CsVF3 in Pm-3m; hybrid DFT (HSE06); calculated maximum gap around the Fermi energy 4.924 eV; calculated occupied-unoccupied gap 4.924 eV; largest atomic spin magnetic moment 2.478 μB
ordered Sn0.375Si0.625 in P-4m2; hybrid DFT (HSE06); calculated maximum gap around the Fermi energy 0.730 eV; calculated occupied-unoccupied gap 0.730 eV
Ba4PtO6 in R-3c, rhodium-for-platinum substitution (Rh_{Pt}), 1 of 4 replaced; hybrid DFT (HSE06); calculated maximum gap around the Fermi energy 1.816 eV; calculated occupied-unoccupied gap 1.484 eV; total spin moment m_s of the cell 1 μB; largest atomic spin magnetic moment 0.709 μB
HgInAsSe in R3m; HISS; calculated maximum gap around the Fermi energy 0.528 eV; calculated occupied-unoccupied gap 0.528 eV
PbCd5S2Se4 in Cm, neutral selenium vacancy (V_{Se}) (site 2 of 4), 36-atom host supercell; DD-PBE0+SOC; calculated maximum gap around the Fermi energy 1.550 eV; calculated occupied-unoccupied gap 1.550 eV
barium diselenite (BaSe2O5) in C2/c, neutral copper interstitial (Cu_{i}), 32-atom host supercell; PBE0; calculated maximum gap around the Fermi energy 2.999 eV; calculated occupied-unoccupied gap 2.999 eV; total spin moment m_s of the cell 1 μB; largest atomic spin magnetic moment 0.410 μB
K4BeP2 in R-3m, antimony-for-phosphorus substitution (Sb_{P}), 1 of 14 replaced; r²SCAN50; calculated maximum gap around the Fermi energy 3.837 eV; calculated occupied-unoccupied gap 3.837 eV
HfTiS3Se in Cm, phosphorus-for-sulfur substitution (P_{S}) (site 6 of 6), 1 of 18 replaced; HSE06+D3(BJ); calculated maximum gap around the Fermi energy 0.800 eV; calculated occupied-unoccupied gap 0.000 eV